Calculated properties

Q: What does DFT-r2SCAN give for a neutral Ga-on-As antisite (site 2 of 4) in Ga3PAs2 (space group Pm) (24-atom cell)?
A: The calculated largest gap near E<sub>F</sub> is 0.437 eV and the calculated energy gap between occupied and unoccupied states is 0.000 eV.